DFT-LDA run on Rb4Mg2IClBr6 (space group C2/m) (remark: doubtful) finished: hole mass (harmonic mean over directions) = 0.952 m_e
r2SCAN meta-GGA run on YCo4Sn6 (space group I-42m), (001) surface, 9.3 Å film finished: mean distance to the nearest neighbour = 2.576 Å, distance between the film's outermost nuclei = 8.915 Å, shortest distance between two atoms = 2.476 Å
GGA-PBEsol run on B6Co21Ge2 (space group Fm-3m), Pt-on-Co substitution (PtCo) (next to 12 Co), substitution level 1/21 finished: lattice constant a = 10.36 Å, mean distance from the doped site to its 12 nearest neighbours = 2.501 Å, change in volume per atom = 1.591 %
GGA-PBEsol run on AsBiHg (space group R3m) finished: bulk modulus = 26 GPa
r2SCAN meta-GGA run on (110)-oriented Co5Fe surface (space group P4/mmm), 6.9 Å thick layer finished: density of states within about 0.2 eV of the Fermi level = 0.730 states/eV per atom, spin polarisation near the Fermi level = -57.13 %, largest spin moment on one atom = 3.069 μB
HISS run on (001)-oriented CoGa2 surface (space group Cmcm), 22.4 Å thick layer finished: work function = 4.16 eV
r2SCAN meta-GGA run on HfN2OZr (space group I4mm), neutral O monovacancy (VO), 25-atom cell, chemical potentials of the pure elements (remark: doubtful) finished: defect formation energy = 6.60 eV
DFT-LDA run on Ga6Al2As7Sb (space group Pmm2), neutral Al vacancy, 32-atom cell (remark: doubtful: the moment doesn't fit the electron count, so bands are partly filled on this k-mesh) finished: net spin moment of the cell = 0.718 μB, largest spin moment on one atom = 0.056 μB
HISS+SOC run on (100)-oriented Br2CuLi4N surface (space group Immm), 7.3 Å thick layer finished: electron affinity = 2.33 eV
GGA-PBEsol run on (100)-oriented C6TiZr5 surface (space group C2/m), 20.8 Å thick layer finished: density of states within about 0.2 eV of the Fermi level = 0.144 states/eV per atom
MS0 run on (010)-oriented Cu2HgS3SeSi surface (space group Cm), 7.8 Å thick layer finished: electron affinity = 4.43 eV
GGA-PBEsol run on (11-20)-oriented Co2Cu3Ni surface (space group P3m1), 4.9 Å thick layer finished: net moment = 0.68 μB per atom
HSE12s run on ScHf6N8 (space group Fm-3m), neutral O interstitial, 30-atom cell finished: density of states within about 0.4 eV of the Fermi level = 0.119 states/eV per atom
SevenNet-l3i5 (machine-learned potential) run on In2GaP2Sb (space group Cm) finished: volume = 27.4 Å³ per atom
r2SCAN meta-GGA run on delta-WN (space group P-6m2), Co substituting for W, 1 in 18 finished: density of states within about 0.4 eV of the Fermi level = 0.444 states/eV per atom
HSE06 hybrid DFT run on Al6Ti7 (space group R-3m), neutral Al monovacancy (VAl), Ti-rich environment, 52 atoms per supercell (remark: doubtful: it includes the strain energy of another functional's geometry) finished: defect formation energy = 1.56 eV
OFR2 run on ScTi3 (space group P63/mmc), Hf substituting for Sc, 1 in 6 finished: density of states within about 0.4 eV of the Fermi level = 1.184 states/eV per atom
OFR2 run on Heusler TiCo2Al (space group Fm-3m), Y substituting for Ti, 1 in 8 finished: density of states within about 0.4 eV of the Fermi level = 0.415 states/eV per atom, spin polarisation near the Fermi level = 79.19 %, net spin moment of the cell = 7 μB, largest spin moment on one atom = 0.626 μB
PBEsol+DMFT run on AuSi3V12 (space group Pmmm) finished: largest lasting moment of a d shell in the paramagnet = 0.417 μB, largest instantaneous moment of a d shell = 1.919 μB
DFT-LDA run on Fe4Mn2Ni3Pt3 (space group P4mm) (remark: doubtful: it includes the strain energy of another functional's geometry) finished: energy of formation = -0.01 eV per atom
HSE06 hybrid DFT run on Ir2B3 (space group P63/mmc), (10-10) surface, 5.4 Å film finished: density of states within about 0.2 eV of the Fermi level = 0.097 states/eV per atom
r2SCAN meta-GGA run on Cr5V3 (space group Im-3m), Co-on-Cr substitution (Co(Cr)) (next to 8 Cr), substitution level 1/20 finished: density of states within about 0.4 eV of the Fermi level = 0.739 states/eV per atom
HSE06 hybrid DFT run on (010)-oriented Mg6SSe5 surface (space group C2/m), 5.7 Å thick layer finished: ionization potential = 5.08 eV
HSE12 run on TaW3S2Se6 (space group Pmm2), neutral W-on-S antisite, 24-atom cell finished: density of states within about 0.4 eV of the Fermi level = 0.017 states/eV per atom